DFT results

HfZr2TiSe8 [P2/m, No. 10], free-standing 2D crystal, layer number N = 1 by rev-vdW-DF2 => ionization potential 5.56 eV
beta-gallium selenide, free-standing 2D crystal, 2 layers thick by HSE06@PBE => ionization potential 5.88 eV [experiment: GaSe (phase not stated): ionisation energy 5.4 eV]
monoclinic KO3Cl, (010) face, slab thickness = 5.6 Å by BLYP => ionization potential 6.82 eV
rhombohedral bismuth telluride, free-standing 2D crystal, 2 layers thick by HSE06@PBE => ionization potential 5.26 eV [experiment: Bi2Te3 (R-3m): ionisation energy 5.3 eV (photoemission threshold)]